DFT results

With DFT (PBEsol), we obtain for TiTaW4 [Cmmm] a N(E) within ~0.2 eV of EF of 0.656 states/eV per atom, a G_Hill of 104.8 GPa, a Hill Young's modulus EH of 276.8 GPa, an orientationally averaged unscreened plasma frequency of 6.250 eV, a ρ0λ averaged over transport directions of 8.374 10⁻¹⁶ Ω m² and an isotropic Poisson ratio (VRH) of 0.321.

Calculations on Sn2S2SeTe [P3m1, #156] (uniaxial strain ∥ [1-100]: +0.5%) with r2SCAN+rVV10 yield a N(E) within ~0.2 eV of EF of 0.186 states/eV per atom.

With DFT-LDA, we obtain for CrB-type CaSi [Cmcm] (-3% uniaxial strain along [100], other dimensions held) a N(E) within ~0.2 eV of EF of 0.485 states/eV per atom, an average Fermi velocity of 3.889 10⁵ m/s, an E(ε) − E(0) of 6.705 meV atom⁻¹ and a σ (uniaxial, tension positive) of -3.277 GPa.

With rSCAN, we obtain for YNi4Si [Cmmm, #65] a N(E) within ~0.2 eV of EF of 0.577 states/eV per atom.

Calculations on Mg2Sc3Ag [P4/mmm] with r2SCAN meta-GGA yield a N(E) within ~0.2 eV of EF of 0.874 states/eV per atom, an orientationally averaged unscreened plasma frequency of 3.908 eV, a bare in-plane plasma frequency ωp,ab of 4.069 eV, an intraband plasma energy for polarisation parallel to the c axis of 3.565 eV, a ρ0λ averaged over transport directions of 12.86 10⁻¹⁶ Ω m² and a resistivity–mean free path product in the basal plane of 11.63 10⁻¹⁶ Ω m².

With DFT-LDA, we obtain for Rh2ZnAl [P4/mmm, #123] a N(E) within ~0.2 eV of EF of 0.269 states/eV per atom and an average Fermi velocity of 7.392 10⁵ m/s.

With r2SCAN meta-GGA, we obtain for BaAgGa3 [I4mm, #107] (+1.6% isotropic strain within the (001) plane) a N(E) within ~0.2 eV of EF of 0.412 states/eV per atom and an average in-plane stress (σxx + σyy)/2 (tensile > 0) of 1.220 GPa.

With DFT (PBEsol), we obtain for ZrRu2Sn [Fm-3m] (+0.5% biaxial strain in the (001) plane) a N(E) within ~0.2 eV of EF of 0.110 states/eV per atom, an E(ε) − E(0) of 0.986 meV atom⁻¹ and an average in-plane stress (σxx + σyy)/2 (tensile > 0) of 1.925 GPa.

With HSE03, we obtain for YPd2Al [P63/mmc, #194] (+1.12% shear deformation between [11-20] and [1-100]) a N(E) within ~0.2 eV of EF of 0.484 states/eV per atom, an E(ε) − E(0) of 0.123 meV atom⁻¹ and a shear component of the stress tensor of 0.261 GPa.

Calculations on ordered Ba2As0.5P0.5 [P4/mmm, #123] with r2SCAN+SOC yield a N(E) within ~0.2 eV of EF of 0.608 states/eV per atom.

Calculations on Mg2Nb2Ti [I4/mmm, #139] with r2SCAN meta-GGA yield a N(E) within ~0.2 eV of EF of 0.872 states/eV per atom.

With DFT-LDA, we obtain for AgInSb [Ima2, #46] a N(E) within ~0.2 eV of EF of 0.406 states/eV per atom.

With HSE06 hybrid DFT, we obtain for NiAuIn [Imma, #74] a N(E) within ~0.2 eV of EF of 0.332 states/eV per atom, a G_Hill of 45.07 GPa, a Hill Young's modulus EH of 118.5 GPa, an isotropic Poisson ratio (VRH) of 0.315, a longitudinal acoustic velocity (polycrystalline average) of 3.867 km s⁻¹ and a S-wave velocity of the polycrystalline material of 2.011 km s⁻¹.

Calculations on NiTi martensite (uniaxial strain ∥ [100]: +2%) with TASK yield a N(E) within ~0.2 eV of EF of 0.541 states/eV per atom and an average Fermi velocity of 3.186 10⁵ m/s.

With optB88-vdW, we obtain for YRu2P2 [I4/mmm, #139] a N(E) within ~0.2 eV of EF of 0.387 states/eV per atom.

Calculations on Sc3Ir2Ni [Cmmm, #65] with DFT (PBEsol) yield a N(E) within ~0.2 eV of EF of 0.473 states/eV per atom, a G_Hill of 56.21 GPa, a Hill Young's modulus EH of 150.8 GPa, an orientationally averaged unscreened plasma frequency of 4.791 eV, a ρ0λ averaged over transport directions of 12.82 10⁻¹⁶ Ω m² and an isotropic Poisson ratio (VRH) of 0.341.

Calculations on Mg4NbO5 [I4/m, #87] with LDA+SOC yield a N(E) within ~0.2 eV of EF of 0.518 states/eV per atom.

With DFT (PBEsol), we obtain for Au3Al [Imm2, #44] a N(E) within ~0.2 eV of EF of 0.283 states/eV per atom and an average Fermi velocity of 9.958 10⁵ m/s.

Calculations on La2InGa3Al4 [Amm2, #38] (uniaxial strain ∥ [001]: -1.6%) with vdW-DF3-opt2 yield a N(E) within ~0.2 eV of EF of 0.515 states/eV per atom.

Calculations on NiGe [P6/mmm] with AM05 yield a N(E) within ~0.2 eV of EF of 0.642 states/eV per atom.

Calculations on SrAg4P2 [R-3m] with DFT-LDA yield a N(E) within ~0.2 eV of EF of 0.119 states/eV per atom.

With HSE12s, we obtain for ordered CaGa0.5Al0.5 [Cmcm, #63] a N(E) within ~0.2 eV of EF of 0.461 states/eV per atom.

Calculations on TaW2 [Fd-3m, #227] with TPSS yield a N(E) within ~0.2 eV of EF of 0.891 states/eV per atom.

With WC, we obtain for SrPdAu4 [F-43m, #216] a N(E) within ~0.2 eV of EF of 0.202 states/eV per atom.

Calculations on TaAu3 [Pmmm] with DFT (PBEsol) yield a N(E) within ~0.2 eV of EF of 0.564 states/eV per atom, an average Fermi velocity of 5.297 10⁵ m/s, an orientationally averaged unscreened plasma frequency of 5.623 eV, a ρ0λ averaged over transport directions of 10.43 10⁻¹⁶ Ω m² and a structural energy difference relative to the P4/mmm form of 58.44 meV atom⁻¹.

Calculations on TaRu3 [I4/mmm] (on the lattice of WRu3) with DFT-LDA yield a N(E) within ~0.2 eV of EF of 1.004 states/eV per atom and an average Fermi velocity of 4.643 10⁵ m/s.

With r2SCAN+SOC, we obtain for CaCu4Zn2 [I4/mmm] (on the lattice of CaAg4Zn2) a N(E) within ~0.2 eV of EF of 0.330 states/eV per atom.

With r2SCAN meta-GGA, we obtain for TiCu3Al4 [P4/mmm, #123] (same cell size and shape as TiCu3Zn4) a N(E) within ~0.2 eV of EF of 0.557 states/eV per atom.

Calculations on ordered W0.75Mo0.25 [Cmcm, #63] with HSE06 hybrid DFT yield a N(E) within ~0.2 eV of EF of 0.363 states/eV per atom.

Calculations on Co2IrZn [P4/mmm] with HSE06 hybrid DFT yield a N(E) within ~0.2 eV of EF of 0.321 states/eV per atom, a degree of spin polarisation around EF of -50.78 % and a largest single-site spin moment (m_max) of 2.207 Bohr magnetons.

Calculations on PtPdAgMg [Pmmm, #47] with LDA+SOC yield a N(E) within ~0.2 eV of EF of 0.428 states/eV per atom and an average Fermi velocity of 6.057 10⁵ m/s.

With WC, we obtain for Ti2Si [P4/nmm, #129] a N(E) within ~0.2 eV of EF of 0.918 states/eV per atom.